Calculations on NbTiSb in P4/nmm, no. 129 with DFT-LDA yield a density of states within about 0.2 eV of the Fermi level of 0.618 states/eV per atom. With PET-OMat-S (machine-learned potential), we obtain for neutral Si on the Ni site (Si_Ni) in tetragonal SmNi₂Si₂ in I4/mmm, no. 139 (supercell size: 25 atoms, reference: pure elements) a defect formation energy of 0.9 eV. Calculations on a Zn$_\text{Mg}^{×}$ center in Zn$_3$CoMg$_2$ in R$\bar{3}$m, no. 166 (supercell of 24 atoms) with PBEsol+DMFT yield a largest lasting moment of a d shell in the paramagnet of 0.253 μB and a largest instantaneous moment of a d shell of 1.332 μB. Calculations on SnAu$_2$SrSeS$_3$ in P1, no. 1 with r²SCAN yield a hole mass (harmonic mean over directions) of 0.720 m_e. With GGA-PBEsol, we obtain for the (110) facet of Nb$_5$Se$_4$ in I4/m, no. 87 (7.0 Å thick film) (remark: doubtful: the average over energy may be far from the value at the Fermi level itself, and can even change the other way) a density of states within about 0.2 eV of the Fermi level of 0.718 states/eV per atom. Calculations on a Zr$_\text{Hf}^{×}$ center in Zr$_2$Hf$_2$C$_3$ in P$\bar{1}$, no. 2 (supercell of 28 atoms) with r2SCAN+rVV10 yield a density of states within about 0.4 eV of the Fermi level of 0.315 states/eV per atom. With GGA-PBEsol, we obtain for an In$_\text{Ru}$ center in CsCl-type RuTi (1 out of 16) a density of states within about 0.4 eV of the Fermi level of 0.384 states/eV per atom. With WC, we obtain for Mn$_5$Ta$_4$Ti in P4/mmm, no. 123 a calculated band gap of 0.0 eV. Calculations on the (110) facet of Ir$_5$W$_4$Mg in P4/mmm, no. 123 (3.9 Å thick film) with HSE yield a work function of 4.6 eV. Calculations on AlMn$_2$ in I4/mmm, no. 139 with PET-OMat-S (machine-learned potential) yield an elastic constant C44 of 173.7 GPa, a Poisson's ratio (Hill average) of 0.237, a longitudinal speed of sound in a polycrystal of 7.569 km/s, a transverse speed of sound in a polycrystal of 4.446 km/s and an elastic Debye temperature of 650.1 K. With HSE, we obtain for Ga$_3$Pd$_2$RhY$_3$ in P$\bar{6}$2m, no. 189 a calculated band gap of 0.0 eV. Calculations on In$_4$SeS in C2/m, no. 12 with PET-OMAD-S (machine-learned potential) yield a shear modulus (Hill average) of 18.07 GPa, a Young's modulus (Hill average) of 47.02 GPa, a highest zone-centre vibration of the computed cell of 149.1 cm⁻¹, a Poisson's ratio (Hill average) of 0.301, a longitudinal speed of sound in a polycrystal of 3.159 km/s and a transverse speed of sound in a polycrystal of 1.687 km/s. With rev-vdW-DF2, we obtain for a V$_\text{Te}^{×}$ center in Mo$_2$SSe$_2$Te in P3m1, no. 156 (24-atom supercell, elemental reference states) a defect formation energy of 1.9 eV. Calculations on Bi$_4$Se$_3$O$_4$ in Amm2, no. 38 with DFT-LDA yield a calculated band gap of 0.4 eV. With GGA-PBEsol, we obtain for Cu$_2$O in P4$_3$2$_1$2, no. 96 a calculated band gap of 0.0 eV. In the lab, Cu2O (Pn-3m) shows a band gap of 2.1 eV (298 K). With r²SCAN, we obtain for a V$_\text{Ag}^{×}$ center (14-fold site) in Ga$_4$Ag$_8$Sr in C2/m, no. 12 (26-atom supercell, elemental reference states) a defect formation energy of 0.5 eV. With r²SCAN, we obtain for BaMgCu in P4/nmm a volume of 30 Å³/atom. With vdW-DF3-opt2, we obtain for the (001) facet of AuBa$_2$Se in Cmcm, no. 63 (11.8 Å thick film) (remark: doubtful: it includes the strain energy of another functional's geometry) a surface energy of 0.7 J/m2. With GGA-PBEsol, we obtain for the (010) facet of WCs$_2$O$_2$F$_4$ in C2/m, no. 12 (6.1 Å thick film) a calculated smallest direct gap of 2.706 eV. Calculations on LaAg4Al2 in I4/mmm with MS-B86bl yield a density of states within about 0.2 eV of the Fermi level of 0.389 states/eV per atom. With SevenNet-l3i5 (machine-learned potential), we obtain for AgKO$_2$ in P2/m, no. 10 a volume of 17 Å³/atom. Calculations on a neutral Ca-on-Sr antisite (site 2 of 2) in Sr3Ca4Zn in P4/mmm (32-atom cell) with r²SCAN yield a mean outward shift of the defect site's first shell of neighbours of -0.037 Å and a largest shift of a host atom of 0.066 Å. Calculations on the (11$\bar{2}$0) facet of Cd$_4$NaAs$_3$ in R$\bar{3}$m, no. 166 (11.1 Å thick film) with SOGGA yield a work function of 4.4 eV. With r²SCAN, we obtain for the (10-10) surface of Ni2Cu7 in P-31m (3.7 Å film) a surface energy of 2.0 J/m2.